{"compound": "amorphous Ga-Zn oxide (Ga:Zn = 1:5)", "system": "Ga atom (with a share of the trapped electrons; neighbours O at 1.89, 1.92 and 1.94 Å; nearest metal Zn at 2.46 Å; 1.58 Å from the defect) at an O vacancy holding one H (charge -1; as H on metal; the missing O was bonded to 1 Ga and 3 Zn; nearest metals Ga at 1.6 Å, Zn at 1.7 Å, Zn at 2.1 Å, Zn at 2.2 Å and Zn at 3.0 Å)", "method": "HSE06 on r²SCAN geometries", "remark": "such values missed their lab check; a learned potential made the glass; it may ionize in a larger cell; metals trap two of the electrons, and in HSE06 such forms are almost never as stable as charge +1", "gallium-71 quadrupolar coupling C_Q [MHz]": -19.7, "quadrupolar asymmetry": 0.46}
{"compound": "β-Si3N4(0001) with a mixed termination of 6.0 NH and 6.0 Cl per nm²", "system": "etch step (*N)SiCl3 + HCl(g) + H2O(g) → *NH + H2O(g) + SiCl4(g) (HCl breaking the last Si-N back bond, with H2O as the proton's relay; once the site has reacted with 2 HCl), cell area 1.50 nm²", "method": "HSE06-D3(BJ)//r²SCAN+rVV10", "remark": "includes the strain of a crowded layer; one edge is a state of the slab's back", "calculated energy gap Eg of the thin slab with its surface states prior to the reaction [eV]": 5.01, "HOMO level of the slab before the etch step (E_vac = 0) [eV]": -7.13, "slab LUMO energy vs. vacuum before the reaction step [eV]": -2.12, "calculated thin-slab band gap including surface states after the reaction step and removal of any gaseous product [eV]": 5.00, "highest occupied energy level of the slab relative to vacuum after the reaction step and removal of any gaseous product [eV]": -6.90, "position of the slab's lowest empty electronic level after the step and loss of any gaseous product (vacuum level set to zero) [eV]": -1.90}
{"compound": "HfSiO4 on Si(001)", "system": "O atom (bonded to 1 Si at 1.69 Å and 2 Hf at 2.13 to 2.19 Å; 5.4 Å from the defect's centre; 3.1 Å into the amorphous HfSiO4 from the interface) at an O vacancy (charge 0; 2.8 Å into the amorphous HfSiO4 from the interface) in a stack", "method": "HSE06 ΔSCF", "remark": "atoms' shifts narrowly missed their lab check; one small model of the interface; includes a wider rearrangement of the stack; atoms move off their sites", "ΔEB(O 1s) referenced to the average line position inside the a-HfSiO4 layer without the defect [eV]": 0.50}
{"compound": "iridium oxide", "space_group": "P4_2/mnm, tetragonal", "system": "Ar hopping between interstitial positions, highest-lying saddle configuration for diffusion in 3D, argon neighboured by 3 Ir and 6 O, host iridium dislodged from lattice sites", "method": "r2SCAN", "Bader charge on Ar [e]": 0.14, "QTAIM atomic basin volume of Ar [Å^3]": 13.8}
{"compound": "monoclinic hafnia", "system": "(C_O + Nb_Hf) complex, charge +2, spin 1/2, on the O site with 3 Hf at a mean 2.08 Å, about C1 symmetry, nucleus: Nb with 6 O at 1.99 to 2.19 Å and 1 C at 2.02 Å, part of the defect, 2.02 Å from the atom with the most spin", "method": "DD-PBE0 on HSE06 geometries", "remark": "not checked against measurements", "⁹³Nb NQCC [MHz]": 121}
{"compound": "interstitial O in the near-interface region of the Al2O3/GaN(0001) system", "system": "3.8 Å into a-Al2O3 from interface 1, Ga-face GaN(0001)/a-Al2O3, bonded to 2 Al + 1 O for q = 0, to 3 Al for q = -2", "method": "TASK", "remark": "one site in one model; the same calculation in HSE06 missed its lab check", "0/-2 CTL relative to the GaN VBM [eV]": 0.34}
{"compound": "gaseous ZnHI", "system": "name: hydridoiodozinc", "method": "binary-encounter-Bethe (BEB) theory on G0W0 levels//ωB97X-D3(BJ)", "remark": "not checked against measurements", "electron energy at which the ionization cross section peaks [eV]": 61}
{"compound": "amorphous oxide with a metal composition of In:Ga:Zn = 2:1:3", "system": "O atom (bonded to 2 In, 1 Ga and 1 Zn; 3.93 Å from the defect) at interstitial H (charge +1; as a hydroxyl; nearest metals Zn at 2.4 Å, Zn at 2.4 Å, In at 2.5 Å, In at 2.6 Å and In at 2.7 Å)", "method": "LAK on r²SCAN geometries", "remark": "such values missed their lab check; a learned potential made the glass", "¹⁷O QCC (C_Q) [MHz]": -2.18}
{"compound": "adsorbate-free AlN(10-10)", "system": "ordered monolayer of the phosphonic acid C12H11O3P (R-PO(OH)2 → RPO3H* + H*, R = biphenyl-4-yl, H* on a surface anion), 3.24 molecules/nm², 1 per cell", "method": "BEEF-vdW on rev-vdW-DF2 geometries", "remark": "this kind of calculation missed its lab check; such changes were mostly too negative; protons moved, so the layer isn't quite the equation's product", "coating-induced work function change Δφ from the vacuum level shift under flat-band conditions [eV]": 1.25}
{"compound": "titanium disilicide", "space_group": "Fddd, orthorhombic", "system": "tantalum atoms randomly occupying titanium lattice sites, defect-to-lattice-site ratio 11.9:100, corresponding to 36% of the titanium positions", "method": "r²SCAN on PBEsol geometries", "N(EF) [states/(eV atom)]": 0.17}
{"compound": "O at an interstitial site near the interface between (001)-oriented bixbyite In2O3 and an amorphous Al2O3 overlayer", "system": "0.0 Å into the amorphous Al2O3 from interface 2, bonded to 2 Al + 1 O at charge +2, bonded to 4 In at charge -2", "method": "r2SCAN", "remark": "one site in one model; its depth differs with its charge; the same calculation in HSE06 missed its lab check", "disproportionation energy U_eff for 2 D^q → D^(q+1) + D^(q−1), q = 0 [eV]": 1.60}
{"compound": "rhenium interstitial in amorphous Ni55W45", "system": "seeded in the largest open-volume sites and relaxed, site-averaged", "method": "r2SCAN", "remark": "a learned potential made the glass", "Bader charge of Re at its equilibrium site [e]": -0.31, "Bader atomic volume of Re in the relaxed resting position [Å^3]": 16.5, "Re magmom, relaxed site [μB]": 0, "shortest Re–X distance (X = any atom), relaxed geometry [Å]": 2.50}
{"compound": "zinc-blende ZnS", "system": "Y_Zn defect, Δμi = 0 for all elements, relative to the elemental phases", "method": "rev-vdW-DF2 with HSE06 band edges", "remark": "not checked against measurements", "E_form (EF at midgap) [eV]": -1.60, "stable charge state q at midgap EF [e]": 1}
{"compound": "transition state 2 of the aqueous H3O⁺ acid hydrolysis cleaving Si-O in Si(OSiH3)(OH)2-OSiH3, a cluster representing SiO2", "system": "4 further explicit waters, etchant at 1 mol/L, associative path; at this point: H transfer", "method": "ωB97M-V/SMD//B3LYP-D4", "Wiberg index of the scissile Si–O bond to the leaving group": 0.68, "IAO-derived charge of the silicon center [e]": 1.88, "net atomic charge of the leaving O from IAO population analysis [e]": -1.01}
{"compound": "pristine tantalum (110) substrate", "system": "C atom (in CH3; bonded to 3 H, and to 3 Ta of the surface) of reacted Pt(MeCp)Me3 (split into C8H13Pt (on Ta) and CH3 (on Ta)), θ = 0.81 nm⁻²", "method": "r²SCAN ΔSCF on r²SCAN+rVV10 geometries", "remark": "not checked against measurements; other products may be lower", "C 1s XPS chemical shift vs. C bonded to 3 H and Pt in gas-phase (MeCp)PtMe3 (adsorbate-free surface work function added) [eV]": -0.42, "initial-state part of the C 1s shift (relative to C bonded to 3 H and Pt in gaseous Pt(MeCp)Me3, after adding the adsorbate-free surface's work function) [eV]": 1.96, "final-state (screening) part of the C 1s shift (relative to C bonded to 3 H and Pt in gaseous Pt(MeCp)Me3, after adding the adsorbate-free surface's work function) [eV]": -2.38}
{"compound": "gaseous V(O)H", "system": "name: hydridooxovanadium", "method": "binary-encounter-Bethe (BEB) theory on G0W0 levels//ωB97X-D3(BJ)", "remark": "not checked against measurements", "total electron-impact ionization cross section at 70 eV [Å²]": 6.36, "total electron-impact ionization cross section at 100 eV [Å²]": 6.35, "total electron-impact ionization cross section at 200 eV [Å²]": 5.35, "total electron-impact ionization cross section at 500 eV [Å²]": 3.33, "total electron-impact ionization cross section at 1000 eV [Å²]": 2.07}